Calculated properties

Ti3Co3Ge2Si (space group P-6, no. 174), +1% biaxial strain in the (0001) plane by PBEsol => DOS near E_F (about ±0.2 eV) 0.841 states/eV per atom, energy difference ΔE with respect to the unstrained lattice 2.268 meV atom⁻¹, avg. in-plane stress (+ = tension) 2.620 GPa
CaF2-type CoSi2, +1.5% uniaxial strain along [110] by r2SCAN => DOS near E_F (about ±0.2 eV) 0.316 states/eV per atom, mean carrier speed at the Fermi energy 7.896 10⁵ m/s
HfVTiO6 (space group P3m1), at 10 GPa by LDA => DOS near E_F (about ±0.2 eV) 0.287 states/eV per atom, spin polarization near E_F 99.99 %, largest local spin magnetic moment μ_spin 0.980 μ_B
HfVNbN3 (space group Imm2, no. 44), at 16 GPa by PBE => DOS near E_F (about ±0.2 eV) 0.430 states/eV per atom
TiNbAl6 (space group C2/m, no. 12) by rev-vdW-DF2 => DOS near E_F (about ±0.2 eV) 0.329 states/eV per atom
rock-salt VN (space group Fm-3m) by LDA => DOS near E_F (about ±0.2 eV) 0.833 states/eV per atom, mean carrier speed at the Fermi energy 4.305 10⁵ m/s
WGeSi (space group I4mm, no. 107), +1.5% biaxial strain in the (100) plane by PBEsol => DOS near E_F (about ±0.2 eV) 0.208 states/eV per atom, mean carrier speed at the Fermi energy 4.681 10⁵ m/s, energy difference ΔE with respect to the unstrained lattice 8.861 meV atom⁻¹, avg. in-plane stress (+ = tension) 6.428 GPa
ZrTiSi2 (space group P21/m, no. 11), +1.6% biaxial strain in the (001) plane by PBE => DOS near E_F (about ±0.2 eV) 0.307 states/eV per atom, energy difference ΔE with respect to the unstrained lattice 6.581 meV atom⁻¹, avg. in-plane stress (+ = tension) 4.064 GPa
Fe4C (space group Pm-3m, no. 221), on the lattice of V4C by LAK => DOS near E_F (about ±0.2 eV) 0.649 states/eV per atom, spin polarization near E_F -72.65 %, largest local spin magnetic moment μ_spin 3.214 μ_B
rocksalt CeO, -1% biaxial strain in the (111) plane by PBEsol (remark: doubtful) => DOS near E_F (about ±0.2 eV) 1.224 states/eV per atom
VTiSi4 (space group Amm2, no. 38) by AM05 => DOS near E_F (about ±0.2 eV) 0.513 states/eV per atom
Co5Pt2Cu (space group P3m1, no. 156), +1% biaxial strain in the (0001) plane by PBE => DOS near E_F (about ±0.2 eV) 0.897 states/eV per atom, spin polarization near E_F -62.81 %, largest local spin magnetic moment μ_spin 1.876 μ_B
Pd2Zn3 (space group P4/mmm, no. 123) by PBE => DOS near E_F (about ±0.2 eV) 0.233 states/eV per atom
AgCuNiSn (space group F-43m, no. 216) by PBEsol => DOS near E_F (about ±0.2 eV) 0.391 states/eV per atom, mean carrier speed at the Fermi energy 8.452 10⁵ m/s
Ni2SSe (space group R-3m) by PBE => DOS near E_F (about ±0.2 eV) 0.633 states/eV per atom, mean carrier speed at the Fermi energy 4.964 10⁵ m/s
AuIn4 (space group Ccce, no. 68) by PBEsol => DOS near E_F (about ±0.2 eV) 0.380 states/eV per atom
NbCrN2 (space group Pmm2, no. 25) by PBEsol => DOS near E_F (about ±0.2 eV) 0.452 states/eV per atom, mean carrier speed at the Fermi energy 2.721 10⁵ m/s
Nb2W3C2N3 (space group P-6m2, no. 187), -1% biaxial strain in the (0001) plane by PBE => DOS near E_F (about ±0.2 eV) 0.281 states/eV per atom, energy difference ΔE with respect to the unstrained lattice 5.028 meV atom⁻¹, avg. in-plane stress (+ = tension) -7.487 GPa
HfTaC2 (space group R-3m, no. 166), +1.6% uniaxial strain along [1-100] by PBEsol => DOS near E_F (about ±0.2 eV) 0.278 states/eV per atom, mean carrier speed at the Fermi energy 7.394 10⁵ m/s
D022 MoAl3, +0.8% uniaxial strain along [110] by PBEsol => DOS near E_F (about ±0.2 eV) 0.779 states/eV per atom, mean carrier speed at the Fermi energy 2.992 10⁵ m/s, energy difference ΔE with respect to the unstrained lattice 0.850 meV atom⁻¹, uniaxial tensile stress (negative in compression) 2.252 GPa
Ti3VC2N2 (space group R3m, no. 160), -3% biaxial strain in the (0001) plane by r2SCAN => DOS near E_F (about ±0.2 eV) 0.392 states/eV per atom, energy difference ΔE with respect to the unstrained lattice 35.43 meV atom⁻¹, avg. in-plane stress (+ = tension) -20.17 GPa
PtNi3Al4 (space group Pm, no. 6), +2% uniaxial strain along [010] by PBEsol => DOS near E_F (about ±0.2 eV) 0.364 states/eV per atom, energy difference ΔE with respect to the unstrained lattice 3.343 meV atom⁻¹, uniaxial tensile stress (negative in compression) 4.141 GPa
CrB-type CuZr, +3% biaxial strain in the (100) plane by MS2 => DOS near E_F (about ±0.2 eV) 0.995 states/eV per atom, mean carrier speed at the Fermi energy 2.413 10⁵ m/s
Ti2NbGe6 (space group C222, no. 21), -1% biaxial strain in the (010) plane by PBE => DOS near E_F (about ±0.2 eV) 0.348 states/eV per atom, energy difference ΔE with respect to the unstrained lattice 3.186 meV atom⁻¹, avg. in-plane stress (+ = tension) -3.280 GPa
Ag6CSe (space group P-6m2, no. 187) by PBE => DOS near E_F (about ±0.2 eV) 0.278 states/eV per atom
LiPdIn2 (space group Fm-3m, no. 225) by PBEsol => DOS near E_F (about ±0.2 eV) 0.259 states/eV per atom, mean carrier speed at the Fermi energy 10.52 10⁵ m/s, direction-averaged ω_p 6.861 eV, direction-averaged resistivity scaling figure of merit (ρ_0λ) 12.10 10⁻¹⁶ Ω m²
TiVC2 (space group P4/mmm, no. 123) by r2SCAN => DOS near E_F (about ±0.2 eV) 0.418 states/eV per atom, mean carrier speed at the Fermi energy 4.504 10⁵ m/s
Ag3Zn3InSn (space group Pm, no. 6) by PBEsol => DOS near E_F (about ±0.2 eV) 0.338 states/eV per atom
WAl2 (space group Fm-3m, no. 225) by r2SCAN => DOS near E_F (about ±0.2 eV) 1.014 states/eV per atom, mean carrier speed at the Fermi energy 4.187 10⁵ m/s
IrCoTiSi6 (space group P3m1, no. 156), at 4.5 GPa by PBE => DOS near E_F (about ±0.2 eV) 0.386 states/eV per atom
Mn3Fe3Sn2 (space group P-6m2, no. 187), +1.5% biaxial strain in the (0001) plane by AM05 => DOS near E_F (about ±0.2 eV) 0.969 states/eV per atom, spin polarization near E_F -4.29 %, largest local spin magnetic moment μ_spin 2.096 μ_B
La2TiFeO6 (space group P4/mmm, no. 123) by PBE => DOS near E_F (about ±0.2 eV) 0.331 states/eV per atom, spin polarization near E_F -38.73 %, largest local spin magnetic moment μ_spin 2.778 μ_B